Calculations on tetragonal NbTa$_{2}$TiC$_{4}$ (space group P4/mmm, #123) with PBEsol yield a volume of 10.7 Å³ per atom.